1. trigonal potassium hexafluorogermanate(01$\bar{1}$1): r²SCAN surface energy per unit area 0.24 J/m²
2. Y$_{4}$BiTe$_{3}$ (R$\bar{3}$m): r2SCAN+D4 average volume per atom 29.6 Å³/atom
3. Mg3MnSe4 (P-43m): r2SCAN+rVV10, for one domain at 0 K absolute value of the piezoelectric charge constant d$_{33}$ along the c axis 0.0 pC/N
4. Gd$_{2}$Ni$_{2}$In (Cmmm): Meep, on r2SCAN wire grid polarizer contrast ratio at 365 nm 26.0 dB, transmission of the wire grid at 365 nm 66 %
5. Te$_{4}$O$_{9}$ (R$\bar{3}$): r2SCAN+rVV10 r2SCAN phonon thermal conductivity in the a direction at 300 K from Boltzmann transport theory 3.39 W m⁻¹ K⁻¹, κ$_{L}$ along b at 300 K (r2SCAN, phonon BTE) 3.39 W m⁻¹ K⁻¹, lattice thermal conductivity along [001] at 300 K obtained by solving the BTE with r2SCAN force constants 1.15 W m⁻¹ K⁻¹, Λ at κ$_{cum}$/κ$_{L}$ = 0.5 (r2SCAN phonon BTE, 300 K) 25.5 nm, r2SCAN-BTE orientationally averaged lattice thermal conductivity at 300 K in the isotopically pure limit 2.66 W m⁻¹ K⁻¹, four-phonon scattering rate of heat-carrying phonons normalized to their total rate at 300 K (Boltzmann equation, r2SCAN functional) 13.0 %
6. rhombohedral BiFeO3 (R3c): r2SCAN+U magnetization M 0.00 μ_B/atom; vs measured: BiFeO3 (perovskite): saturation moment per atom = 0.01 μB (in a saturating field, 5 K, weak ferromagnetism of canted antiferromagnet, epitaxial film, SQUID magnetometry)
7. PrIr3Be2 (P6/mmm): r²SCAN (remark: 4f moments left out) magnetization M 0.00 μ_B/atom
8. Ba$_{4}$Bi$_{2}$O (I4mm): derived from AMSET without the carriers' screening of phonons (r2SCAN's bands fitted to HSE06's, with spin-orbit coupling), and from the phonons' Boltzmann equation (r2SCAN) peak p-type ZT at 600 K with the lattice thermal conductivity scaled from 300 K 0.351
9. Sc6GeSe5 (C2/m), (10-1) surface: PBEsol workfunction 3.30 eV
10. wurtzite AlN (P63mc), (10-10) surface: r2SCAN+rVV10 ionization potential (IP) 5.83 eV; vs measured: AlN (P63mc): ionisation energy = 9.5 eV (air-exposed epitaxial film, unchanged after sputter and anneal, synchrotron ARUPS)
11. NiAsO$_{3}$ (P1): Boltzmann equation in r2SCAN+U (remark: without scattering by spins) κ$_{L}$,max/κ$_{L}$,min at 300 K from the r²SCAN+U phonon BTE 2.26, smallest principal value of the lattice thermal conductivity tensor at 300 K from the Boltzmann transport equation with r²SCAN+U 4.02 W m⁻¹ K⁻¹, r2SCAN+U direction-averaged lattice thermal conductivity κ$_{L}$ at 300 K 6.56 W m⁻¹ K⁻¹
12. AgCd2AlSe4 (I-42m), (101) surface: r²SCAN ionization potential (IP) 5.78 eV